Calculated properties

monoclinic SrCeI4 [C2/c] by r²SCAN+U -> mean vibrational wavenumber of the Sr sublattice 83 cm-1, mean vibrational wavenumber of the Ce sublattice 93 cm-1, mean vibrational wavenumber of the I sublattice 73 cm-1
monoclinic Na5NpO6 [C2/m] by r²SCAN -> mean vibrational wavenumber of the Na sublattice 207 cm-1, mean vibrational wavenumber of the Np sublattice 177 cm-1, mean vibrational wavenumber of the O sublattice 378 cm-1
YAuIn [P-62m] by r²SCAN -> mean vibrational wavenumber of the Y sublattice 129 cm-1, mean vibrational wavenumber of the Au sublattice 82 cm-1, mean vibrational wavenumber of the In sublattice 115 cm-1
orthorhombic LaBiO3 [Pnma] by r²SCAN -> mean vibrational wavenumber of the La sublattice 126 cm-1, mean vibrational wavenumber of the Bi sublattice 108 cm-1, mean vibrational wavenumber of the O sublattice 324 cm-1
monoclinic Ba2Bi2S5 [C2/m] by r²SCAN+rVV10 -> mean vibrational wavenumber of the Ba sublattice 82 cm-1, mean vibrational wavenumber of the Bi sublattice 77 cm-1, mean vibrational wavenumber of the S sublattice 180 cm-1
tetragonal Nd2AlO3N [I4mm] by r²SCAN -> mean vibrational wavenumber of the Nd sublattice 143 cm-1, mean vibrational wavenumber of the Al sublattice 423 cm-1, mean vibrational wavenumber of the O sublattice 426 cm-1, mean vibrational wavenumber of the N sublattice 441 cm-1
BaAg2S2 [I4/mmm] by r²SCAN -> mean vibrational wavenumber of the Ag sublattice 75 cm-1, mean vibrational wavenumber of the Ba sublattice 70 cm-1, mean vibrational wavenumber of the S sublattice 185 cm-1
trigonal BaGaTeO6 [P-31c] by r²SCAN -> average phonon frequency 328 cm-1, Debye temperature ΘD based on the mean phonon frequency ⟨ω⟩ 629 K, largest phonon band gap 47 cm-1, zero-point energy (ZPE) 60.9 meV per atom, specific isochoric heat capacity cv at T = 298 K 0.410 J/(g K)
triclinic Co(SO4)F [P-1] by r²SCAN+U -> mean vibrational wavenumber of the Co sublattice 247 cm-1, mean vibrational wavenumber of the S sublattice 664 cm-1, mean vibrational wavenumber of the O sublattice 514 cm-1, mean vibrational wavenumber of the F sublattice 298 cm-1
orthorhombic Sr2CaO3 [Fddd] by r²SCAN -> mean vibrational wavenumber of the Sr sublattice 151 cm-1, mean vibrational wavenumber of the Ca sublattice 213 cm-1, mean vibrational wavenumber of the O sublattice 313 cm-1
orthorhombic Sr2SnS4 [Ama2] by r²SCAN+rVV10 -> mean vibrational wavenumber of the Sr sublattice 104 cm-1, mean vibrational wavenumber of the Sn sublattice 151 cm-1, mean vibrational wavenumber of the S sublattice 221 cm-1
triclinic CaAsP2 [P-1] by r²SCAN -> average phonon frequency 220 cm-1, Debye temperature ΘD based on the mean phonon frequency ⟨ω⟩ 422 K, largest phonon band gap 55 cm-1, zero-point energy (ZPE) 40.9 meV per atom, specific isochoric heat capacity cv at T = 298 K 0.505 J/(g K)
cubic CuCo4GaS8 [F-43m] by r²SCAN -> mean vibrational wavenumber of the Cu sublattice 138 cm-1, mean vibrational wavenumber of the Co sublattice 261 cm-1, mean vibrational wavenumber of the Ga sublattice 186 cm-1, mean vibrational wavenumber of the S sublattice 311 cm-1
trigonal AgZnIrF6 [P-31c] by r²SCAN -> mean vibrational wavenumber of the Ag sublattice 86 cm-1, mean vibrational wavenumber of the Zn sublattice 183 cm-1, mean vibrational wavenumber of the Ir sublattice 172 cm-1, mean vibrational wavenumber of the F sublattice 311 cm-1
rhombohedral Ni3Sn4 [R-3m] by r²SCAN -> mean vibrational wavenumber of the Ni sublattice 176 cm-1, mean vibrational wavenumber of the Sn sublattice 122 cm-1
CuAu-ordered CuInTe2 [P-4m2] by r²SCAN+rVV10 -> mean vibrational wavenumber of the Cu sublattice 122 cm-1, mean vibrational wavenumber of the In sublattice 116 cm-1, mean vibrational wavenumber of the Te sublattice 115 cm-1
monoclinic KNdSiS4 [P21] by r²SCAN+rVV10 -> mean vibrational wavenumber of the K sublattice 101 cm-1, mean vibrational wavenumber of the Nd sublattice 107 cm-1, mean vibrational wavenumber of the Si sublattice 403 cm-1, mean vibrational wavenumber of the S sublattice 240 cm-1
orthorhombic BaCaO2 [Pnma] by r²SCAN -> mean vibrational wavenumber of the Ba sublattice 101 cm-1, mean vibrational wavenumber of the Ca sublattice 243 cm-1, mean vibrational wavenumber of the O sublattice 300 cm-1
tetragonal Nb5Pd4P4 [I4/m] by r²SCAN -> mean vibrational wavenumber of the Nb sublattice 169 cm-1, mean vibrational wavenumber of the Pd sublattice 145 cm-1, mean vibrational wavenumber of the P sublattice 318 cm-1
ZnC2S2O6F6 [R-3] by r²SCAN+rVV10 -> mean vibrational wavenumber of the Zn sublattice 169 cm-1, mean vibrational wavenumber of the C sublattice 968 cm-1, mean vibrational wavenumber of the S sublattice 679 cm-1, mean vibrational wavenumber of the O sublattice 515 cm-1, mean vibrational wavenumber of the F sublattice 378 cm-1
hexagonal YPt2Sn [P63/mmc] by r²SCAN -> mean vibrational wavenumber of the Y sublattice 145 cm-1, mean vibrational wavenumber of the Pt sublattice 93 cm-1, mean vibrational wavenumber of the Sn sublattice 136 cm-1
monoclinic CuPtS4 [C2/c] by r²SCAN+rVV10 -> mean vibrational wavenumber of the Cu sublattice 153 cm-1, mean vibrational wavenumber of the Pt sublattice 121 cm-1, mean vibrational wavenumber of the S sublattice 282 cm-1
orthorhombic MgZnV4O10 [Amm2] by r²SCAN+U -> mean vibrational wavenumber of the Mg sublattice 307 cm-1, mean vibrational wavenumber of the Zn sublattice 165 cm-1, mean vibrational wavenumber of the V sublattice 369 cm-1, mean vibrational wavenumber of the O sublattice 444 cm-1
tetragonal Cs3Ta(O2)4 (cesium tetraperoxotantalate) [I-42m] by r²SCAN -> mean vibrational wavenumber of the Cs sublattice 62 cm-1, mean vibrational wavenumber of the Ta sublattice 186 cm-1, mean vibrational wavenumber of the O sublattice 403 cm-1